Simulation summary

* Gd2Li2In (P4/mbm): HSE12s electronic DOS in a window of about ±0.2 eV centered on the Fermi energy 0.492 states/eV per atom, spin polarisation near the Fermi level -21.58 %, maximum local spin moment 7.533 μB